Ge3MoNb4 (space group C2/c, #15)
functional: PBEsol+DMFT
largest screened d-shell local moment in the paramagnetic phase: 0.102 μ_B
maximum short-time (τ = 0) d-shell moment: 1.754 μ_B

CrS6Sb2 (space group P-1, #2), P substituting for S (next to 1 Cr and 2 Sb), substitution level 1/24
functional: PBEsol+DMFT
largest screened d-shell local moment in the paramagnetic phase: 2.952 μ_B
maximum short-time (τ = 0) d-shell moment: 3.220 μ_B

CrMoN4W2(11-20) slab (space group P-6m2, #187), t_film = 4.2 Å
functional: PBEsol+DMFT
largest screened d-shell local moment in the paramagnetic phase: 0.905 μ_B
maximum short-time (τ = 0) d-shell moment: 2.064 μ_B
m*/m_band: 1.542

Al2MnTi(110) slab (space group P4/mmm, #123), t_film = 7.8 Å
functional: PBEsol+DMFT
largest screened d-shell local moment in the paramagnetic phase: 3.379 μ_B
maximum short-time (τ = 0) d-shell moment: 3.546 μ_B

MoVSe4 (space group Pmma), neutral Se vacancy (next to 1 Mo and 2 V), 24-atom cell
functional: PBEsol+DMFT
largest screened d-shell local moment in the paramagnetic phase: 0.669 μ_B
maximum short-time (τ = 0) d-shell moment: 1.951 μ_B

Fe4GaSc (space group F-43m, #216), W substituting for Sc, substitution level 1/4
functional: PBEsol+DMFT
largest screened d-shell local moment in the paramagnetic phase: 1.463 μ_B
maximum short-time (τ = 0) d-shell moment: 2.211 μ_B

eta-Cu2OTi4
functional: PBEsol+DMFT
largest screened d-shell local moment in the paramagnetic phase: 0.438 μ_B
maximum short-time (τ = 0) d-shell moment: 1.688 μ_B

NiVO4 (space group C2/c), (110) surface, 13.6 Å film
functional: PBEsol+DMFT
largest screened d-shell local moment in the paramagnetic phase: 1.757 μ_B
maximum short-time (τ = 0) d-shell moment: 1.830 μ_B

ScV2Ga4 (space group I4/mmm)
functional: PBEsol+DMFT
largest screened d-shell local moment in the paramagnetic phase: 0.272 μ_B
maximum short-time (τ = 0) d-shell moment: 1.919 μ_B

NbO8TiW2(010) slab (space group Cmm2, #35), t_film = 6.9 Å
functional: PBEsol+DMFT
largest screened d-shell local moment in the paramagnetic phase: 0.160 μ_B
maximum short-time (τ = 0) d-shell moment: 1.453 μ_B
m*/m_band: 1.049

Cs2F4V(100) slab (space group I4/mmm, #139), t_film = 10.6 Å
functional: PBEsol+DMFT
remark: not the ground state
largest screened d-shell local moment in the paramagnetic phase: 2.969 μ_B
maximum short-time (τ = 0) d-shell moment: 3.003 μ_B

Mo2VReTe8 (space group Imm2), neutral Te vacancy (site 2 of 4), 24-atom cell
functional: PBEsol+DMFT
largest screened d-shell local moment in the paramagnetic phase: 0.947 μ_B
maximum short-time (τ = 0) d-shell moment: 2.006 μ_B

SeTi3 (space group Pm-3n, #223)
functional: PBEsol+DMFT
largest screened d-shell local moment in the paramagnetic phase: 0.256 μ_B
maximum short-time (τ = 0) d-shell moment: 1.678 μ_B
m*/m_band: 1.255

BaVS2O8 (space group R-3), neutral O vacancy (3-fold site), 36-atom cell
functional: PBEsol+DMFT
largest screened d-shell local moment in the paramagnetic phase: 2.964 μ_B
maximum short-time (τ = 0) d-shell moment: 3.017 μ_B

Co2Si (space group P63/mmc, #194)
functional: PBEsol+DMFT
largest screened d-shell local moment in the paramagnetic phase: 0.262 μ_B
maximum short-time (τ = 0) d-shell moment: 1.422 μ_B
m*/m_band: 1.497

cinnabar (HgS), Nb substituting for Hg, substitution level 1/12
functional: PBEsol+DMFT
largest screened d-shell local moment in the paramagnetic phase: 1.493 μ_B
maximum short-time (τ = 0) d-shell moment: 2.141 μ_B

CrS6V2 (space group P-1, #2)
functional: PBEsol+DMFT
largest screened d-shell local moment in the paramagnetic phase: 2.142 μ_B
maximum short-time (τ = 0) d-shell moment: 2.689 μ_B

Fe2MnNi3 (space group P4/nmm, #129)
functional: PBEsol+DMFT
largest screened d-shell local moment in the paramagnetic phase: 2.763 μ_B
maximum short-time (τ = 0) d-shell moment: 3.158 μ_B

cubic CaO3Si perovskite, Fe substituting for Ca, substitution level 1/8
functional: PBEsol+DMFT
largest screened d-shell local moment in the paramagnetic phase: 3.926 μ_B
maximum short-time (τ = 0) d-shell moment: 3.935 μ_B

FeMgPtRh (space group F-43m, #216), Ag substituting for Rh, substitution level 1/8
functional: PBEsol+DMFT
largest screened d-shell local moment in the paramagnetic phase: 2.933 μ_B
maximum short-time (τ = 0) d-shell moment: 3.053 μ_B

AlCrHfRu (space group F-43m, #216), Mo substituting for Cr, substitution level 1/8
functional: PBEsol+DMFT
largest screened d-shell local moment in the paramagnetic phase: 3.152 μ_B
maximum short-time (τ = 0) d-shell moment: 3.437 μ_B

Fe4Pt4Ni (space group I4/mmm)
functional: PBEsol+DMFT
largest screened d-shell local moment in the paramagnetic phase: 2.456 μ_B
maximum short-time (τ = 0) d-shell moment: 2.739 μ_B

MoO2, (111) film, about 8 Å thick
functional: PBEsol+DMFT
largest screened d-shell local moment in the paramagnetic phase: 1.856 μ_B
maximum short-time (τ = 0) d-shell moment: 2.184 μ_B

HfCrAl4 (space group Pmma), (001) surface, 6.6 Å film
functional: PBEsol+DMFT
largest screened d-shell local moment in the paramagnetic phase: 3.129 μ_B
maximum short-time (τ = 0) d-shell moment: 3.450 μ_B